Calculated properties

NaTaWO6 [I4/mmm] / r2SCAN meta-GGA / magnetic moment: 0.00 μB per atom
KC2N3 [C2] / r2SCAN meta-GGA / magnetic moment: 0.00 μB per atom
Cs2LiGaF6 [P-3m1] / r2SCAN meta-GGA / magnetic moment: 0.00 μB per atom
PtSnBr6 [R-3] / rev-vdW-DF2 / magnetic moment: 0.00 μB per atom
CrSeF [I41md] / DFT (PBE) / magnetic moment: 1.00 μB per atom
CaAgAs [P-62m] / DFT (PBE) / magnetic moment: 0.00 μB per atom
AsBrCl4 [Pmmn] / r2SCAN+D4 / magnetic moment: 0.00 μB per atom
RuRhGa2 [Fm-3m] / r2SCAN meta-GGA / magnetic moment: 0.00 μB per atom
CoAl(BO3)2 [R-3] / r2SCAN+U / magnetic moment: 0.00 μB per atom
KCd2InCl6 [Fm-3m] / r2SCAN+rVV10 / magnetic moment: 0.00 μB per atom
CoScF6 [P-1] / r2SCAN+U / magnetic moment: 0.00 μB per atom
FeRhF6 [R-3] / DFT (PBE) / magnetic moment: 0.00 μB per atom
Ag2BeBr4 [I-42m] / r2SCAN+rVV10 / magnetic moment: 0.00 μB per atom
Cs3Co2(ClO4)Cl6 [Amm2] / r2SCAN+U+rVV10 / magnetic moment: 0.00 μB per atom
LaYCu2Te4 [C2/m] / HSEsol / magnetic moment: 0.00 μB per atom
LiFeO(SO4) [Pnma] / r2SCAN+U / magnetic moment: 0.00 μB per atom